Relaxed structures from a DFT study of O on P's site in InAlP2 (P-4m2)

They can include metastable forms and reference structures, such as a clean host or a free molecule. Learned potentials proposed many of the starting structures, and made any amorphous part.

A periodic cell (Al12In12OP23, charge -1), relaxed in HSE06 with forces of up to 0.27 eV/Å left:
48
Lattice="-4.0164 -8.0328 -5.6938 4.0164 -8.0328 5.6938 -8.0328 4.0164 5.6938" pbc="T T T"
O -4.011 -5.999 -3.212
Al -2.071 -10.005 -2.906
Al -5.696 -6.012 -2.705
Al -2.321 -6.006 -2.706
P -2.014 -12.05 -1.667
P -2.006 -8.063 -1.531
P -6.014 -8.047 -1.499
P -6.027 -3.982 -1.483
P -2.014 -3.962 -1.511
In -3.945 -12.097 -0.031
In -0.001 -8.169 0.01
In -3.993 -8.071 0.029
In -8.093 -3.975 -0.001
In -4.012 -3.952 0.048
In -0.005 -3.875 0.014
P 0.026 -10.327 1.419
P -0.029 -6.026 1.439
P -0.031 -1.728 1.434
P -3.951 -10.091 1.532
P -8.065 -6.007 1.523
P -4.014 -6.019 1.537
P -8.255 -1.991 1.592
P -4.069 -1.959 1.595
Al -5.972 -10.058 2.795
Al -1.921 -10.085 2.819
Al -6.044 -6.032 2.818
Al -1.991 -6.038 2.821
Al -6.154 -1.995 2.834
Al -1.987 -1.964 2.825
P 1.991 -8.058 4.031
P -6.031 -12.058 4.08
P -6.024 -8.052 4.082
P -1.972 -8.057 4.126
P -6.046 -4.022 4.12
P -1.964 -4.012 4.107
P -6.047 0.024 4.123
In -8.068 -11.546 5.597
In -8.053 -8.557 5.6
In -3.997 -4.021 5.64
In -4.027 -8.07 5.651
In 0.06 -8.015 5.679
In -4.04 0.001 5.684
P -3.953 -6.041 7.189
P -4.009 -2.023 7.21
P 0.236 -6.032 7.276
Al -6.019 -6.065 8.458
Al -1.898 -6.022 8.481
Al -6.076 -2.023 8.457

A periodic cell (Al12In12OP23, charge +1), relaxed in DD-RSH-CAM:
48
Lattice="-4.0164 -8.0328 -5.6938 4.0164 -8.0328 5.6938 -8.0328 4.0164 5.6938" pbc="T T T"
O -4.017 -6.001 -3.61
Al -5.626 -6.017 -2.883
Al -2.4 -6.022 -2.904
P -2.054 -12.064 -1.578
P -5.975 -8.008 -1.58
P -2.068 -8.021 -1.595
P -5.974 -4.037 -1.558
P -2.053 -4.03 -1.587
In -0.04 -8.005 -0.051
In -4.016 -8.065 0.027
In -7.978 -4.008 0.017
In -4.007 -3.978 0.038
P -8.035 -6.038 1.538
P -0.016 -6.025 1.539
P -3.995 -10.053 1.581
P 0.006 -10.024 1.575
P -4.012 -6.028 1.552
P -8.235 -2.021 1.585
P -4.081 -1.993 1.592
P -0.035 -2.023 1.571
Al -6.028 -10.038 2.812
Al -10.038 -6.008 2.829
Al -6.025 -6.017 2.828
Al -6.147 -2.009 2.834
Al -2.003 -10.052 2.896
Al -2.02 -6.029 2.86
Al -2.061 -1.996 2.878
P -5.948 -12.041 4.107
P -5.982 -8.05 4.133
P 1.977 -8.019 4.105
P -6.048 -4.019 4.124
P -2 -4.019 4.143
P -6.031 0.003 4.115
P -1.992 -8.032 4.162
In -8.035 -7.788 5.527
In -8.008 3.73 5.482
In -8.057 -0.027 5.642
In -3.995 0.02 5.636
In -3.989 -8.06 5.736
In 0.004 -8.017 5.739
In -4.026 -4.019 5.672
In -0.015 -4.036 5.733
P -3.944 -6.015 7.243
P -4.002 -1.992 7.204
P 0.221 -6.021 7.286
Al -5.971 -6.047 8.522
Al -1.883 -6.041 8.504
Al -6.005 -2.003 8.478

A periodic cell (Al12In12OP23, net moment 1 μB), relaxed in DD-RSH-CAM with forces of up to 0.12 eV/Å left:
48
Lattice="-4.0164 -8.0328 -5.6938 4.0164 -8.0328 5.6938 -8.0328 4.0164 5.6938" pbc="T T T"
O -4.012 -5.989 -3.508
Al -5.639 -6.011 -2.833
Al -2.382 -6.013 -2.843
P -2.035 -12.064 -1.611
P -5.982 -8.013 -1.555
P -2.049 -8.03 -1.576
P -2.045 -4.008 -1.561
P -5.99 -4.022 -1.532
In -4.007 -8.07 0.031
In -0.026 -8.081 -0.032
In -8.028 -3.994 0.003
In -4.012 -3.968 0.048
In -0.02 -3.965 -0.029
P 0.021 -10.165 1.499
P -8.048 -6.024 1.532
P -0.022 -6.027 1.493
P -0.031 -1.889 1.504
P -3.972 -10.071 1.564
P -4.021 -6.029 1.554
P -8.243 -2.011 1.59
P -4.074 -1.977 1.6
Al -5.999 -10.048 2.81
Al -10.064 -6.001 2.812
Al -6.043 -6.029 2.833
Al -2.007 -6.032 2.838
Al -6.15 -2.004 2.835
Al -1.958 -10.067 2.859
Al -2.02 -1.981 2.853
P -5.989 -12.045 4.101
P -6.006 -8.058 4.12
P -1.983 -8.041 4.141
P 1.978 -8.03 4.073
P -6.043 -4.022 4.121
P -1.982 -4.016 4.123
P -6.036 0.01 4.118
In -8.041 -11.905 5.601
In -8.046 -8.211 5.632
In -4.005 -8.068 5.696
In 0.022 -8.012 5.714
In -4.011 -4.018 5.657
In 0.02 -4.05 5.702
In -4.008 0.014 5.652
P -3.946 -6.028 7.219
P -4 -2.003 7.207
P 0.226 -6.024 7.289
Al -5.988 -6.054 8.496
Al -1.897 -6.031 8.502
Al -6.038 -2.01 8.468

A periodic cell (Al12In12OP23, charge -1), relaxed in DD-RSH-CAM:
48
Lattice="-4.0164 -8.0328 -5.6938 4.0164 -8.0328 5.6938 -8.0328 4.0164 5.6938" pbc="T T T"
O -4.008 -5.996 -3.184
Al -2.069 -10.001 -2.908
Al -5.665 -6.011 -2.708
Al -2.351 -6.006 -2.707
P -2.022 -12.05 -1.678
P -2.01 -8.061 -1.539
P -6.008 -8.041 -1.506
P -6.027 -3.988 -1.487
P -2.021 -3.964 -1.518
In -3.947 -12.095 -0.026
In 0.001 -8.167 0
In -3.993 -8.074 0.032
In -8.092 -3.973 0.003
In -0.006 -3.877 0.006
In -4.015 -3.95 0.052
P 0.027 -10.319 1.434
P -0.03 -6.028 1.444
P -0.039 -1.737 1.45
P -3.95 -10.089 1.543
P -8.064 -6.008 1.527
P -4.015 -6.021 1.545
P -8.263 -1.993 1.605
P -4.076 -1.959 1.606
Al -5.973 -10.057 2.792
Al -1.925 -10.089 2.825
Al -6.044 -6.034 2.816
Al -1.993 -6.036 2.82
Al -6.161 -1.996 2.838
Al -1.997 -1.962 2.832
P 1.979 -8.058 4.017
P -6.025 -12.056 4.072
P -6.019 -8.052 4.076
P -1.972 -8.056 4.116
P -6.04 -4.026 4.111
P -1.959 -4.012 4.099
P -6.043 0.023 4.116
In -8.072 -11.568 5.585
In -8.055 -8.542 5.592
In -3.993 -4.019 5.637
In -4.025 -8.076 5.655
In 0.053 -8.014 5.684
In -4.035 0.004 5.679
P -3.942 -6.041 7.191
P -4.006 -2.02 7.209
P 0.249 -6.029 7.285
Al -6.074 -2.021 8.449
Al -6.01 -6.07 8.454
Al -1.888 -6.023 8.482
